{"compound": "InAsSe", "space_group": "Pnma", "method": "rev-vdW-DF2", "D_calc [g/cm^3]": 5.52, "decomposition energy ΔE_d (compound minus competing phases) [meV atom⁻¹]": 35}